Crystal  Functional  γ_int [J/m^2]
Pd on ZnSe(110)  DFT (r2SCAN)  0.504
Sm/GaSb(001)  DFT (r2SCAN)  -3.09
TaSi₂/InAs(001)  DFT (r2SCAN)  1.48
HfSi₂/Si(001), with segregated W  DFT (r2SCAN)  1.22